First-principles data

With r2SCAN+rVV10, we obtain for MgGa2Te2Se2 in No. 1 an electron density of states mass of 0.27 m_e, an effective density of conduction states at 300 K of 3.5e+18 per cm³, a distance to the next conduction band of 0.25 eV, a hole mass of 0.71 m_e, a hole density of states mass of 2.1 m_e and an effective density of valence states at 300 K of 7.7e+19 per cm³. With r2SCAN+U, we obtain for Ba2V(BO3)2 in No. 12 a hole mass (at 4° from a) of 4.0 m_e, a hole mass (along b) of 11 m_e and a hole mass (at 4° from the normal to the ab plane) of 25 m_e. Calculations on intermetallic Ti4Ir2Cu3 in No. 164 with DFT (r2SCAN) yield a resistivity times mean free path along worst axis of 43.8 ×10⁻¹⁶ Ω m². With r2SCAN+rVV10, we obtain for W3MoSe6S2 in No. 156 a mean Bader basin volume (W) of 13.8 Å³, a mean Bader basin volume (Mo) of 13.6 Å³, a mean Bader basin volume (Se) of 23.5 Å³ and a mean Bader basin volume (S) of 21.8 Å³. With hybrid DFT (HSE06), we obtain for Ni2ZrGe (nickel zirconium germanide) in No. 194 a calculated band gap of 0.00 eV. Calculations on C5H4Br2CuN in No. 14 with r2SCAN+rVV10 yield a bulk over shear modulus of 2.80, a longitudinal sound speed of 2.83 km/s, a transverse sound speed of 1.39 km/s, a mean sound speed of 1.56 km/s, a Debye temperature of 197 K and a minimum lattice thermal conductivity of 0.56 W/(m K). With DFT (r2SCAN), we obtain for B-V2O5 in No. 15 an elastic constant (C11) of 361 GPa, an elastic constant (C12) of 112 GPa, an elastic constant (C13) of 87.5 GPa, an elastic constant (C22) of 240 GPa, an elastic constant (C23) of 73.6 GPa and an elastic constant (C33) of 157 GPa. With DFT (r2SCAN), we obtain for Mg2Pd8Zn in P4/mmm an interband ε2 (0.5 eV) of 83, an interband ε2 (0.75 eV) of 73, an interband ε2 (1 eV) of 44, an interband ε2 (1.25 eV) of 30, an interband ε2 (1.5 eV) of 21 and an interband ε2 (2 eV) of 17. With DFT (r2SCAN), we obtain for Pr2Mn3Cu9P7 (praseodymium manganese copper phosphide) in No. 174 a bulk modulus of 115 GPa. Calculations on Y3Pt7Au2 in R-3m with DFT (r2SCAN) yield a mean Bader basin volume (Y) of 15.1 Å³, a mean Bader basin volume (Pt) of 20.1 Å³ and a mean Bader basin volume (Au) of 19.7 Å³. Calculations on intermetallic Nb6VRh in No. 200 with DFT (r2SCAN) yield an absorption of a small sphere in water (400 to 700 nm) of 10 μm²/μm³ and an absorption of a small sphere in water (700 to 1350 nm) of 2.8 μm²/μm³. With DFT (r2SCAN), we obtain for LaCuZn3 in Cmcm an interband ε2 (3 eV) of 6.6 and an interband ε2 (5 eV) of 7.2. Calculations on intermetallic WCo3 in No. 187 with DFT (r2SCAN) yield a states at Fermi level with spin-orbit coupling of 0.95 per eV per atom and a cohesive energy with spin-orbit coupling of 5.06 eV/atom. With DFT (r2SCAN), we obtain for intermetallic Zr3NbPd2 in No. 123 a permittivity at 633 nm (ε1) of -9.6 and a permittivity at 633 nm (ε2) of 17. With r2SCAN+rVV10, we obtain for InSbTe4 in C2/m an elastic constant (C46) of -8.6 GPa. Calculations on alpha-quartz-type GaAsO4 in P3121 with DFT (r2SCAN) yield a mean Bader charge (Ga) of 2.04 e, a mean Bader charge (As) of 2.91 e and a mean Bader charge (O) of -1.24 e.